DFT results

Compound & Space group & System & Functional & Remark & Surface energy [J/m²] \\
\hline
ordered Ta0.8Nb0.2C(1 0 0) surface & C2/m, No. 12 & 13.7 Å thin film & PET-OMAD-S (machine-learned potential) & - & 3.7 \\
HfCaO2F2(11-20) surface & R3m, No. 160 & 3.7 Å thin film & SevenNet-l3i5 (machine-learned potential) & - & 0.4 \\
α-MoSi2 & I4/mmm & (001) surface, 11.7 Å film & GGA-PBE & doubtful: it includes the strain energy of another functional's geometry & 2.3 \\
α-manganese(II) telluride(11-20) surface & - & 8.4 Å thin film & GGA-PBEsol & not the ground state; doubtful: it includes the strain energy of another functional's geometry & 0.7 \\
SnPbSe2(11-20) surface & R-3m, No. 166 & 8.7 Å thin film & GGA-PBE & - & 0.2 \\
TaAs & I41md & (110) surface, 6.1 Å film & r²SCAN & - & 2.0 \\
GaAlO3 & R-3 & (11-20) surface, 9.8 Å film & GGA-PBEsol & - & 1.8 \\
TiZrGe2Si2(1 0 0) surface & C2, No. 5 & 8.7 Å thin film & GGA-PBEsol & - & 1.7 \\
Al3B2P5(1 0 0) surface & Imm2, No. 44 & 5.4 Å thin film & GGA-PBEsol & doubtful: it includes the strain energy of another functional's geometry & 1.1 \\
Mn3Ir & P63/mmc & (0001) surface, 8.0 Å film & WC & doubtful: it includes the strain energy of another functional's geometry & 3.0 \\
zinc-blende ZnS & F-43m & (110) surface, 15.1 Å film & GGA-PBE & doubtful: it includes the strain energy of another functional's geometry & 0.4 \\
NiSrO2(0 0 1) surface & Cmcm, No. 63 & 7.4 Å thin film & PET-OMat-S (machine-learned potential) & - & 0.9 \\
triiron silicide(1 1 0) surface & Fm-3m, No. 225 & 7.9 Å thin film & r²SCAN & doubtful: it includes the strain energy of another functional's geometry & 2.2 \\
Li2Bi2Se3S & Imm2 & (100) surface, 5.6 Å film & RPBE & doubtful: it includes the strain energy of another functional's geometry & 0.0 \\
Cu2Ca3O4Cl2(1 0 1) surface & I4/mmm, No. 139 & 7.6 Å thin film & SevenNet-l3i5 (machine-learned potential) & - & 0.7 \\
rock-salt AgCl & Fm-3m & (001) surface, 10.9 Å film & r²SCAN & - & 0.2 \\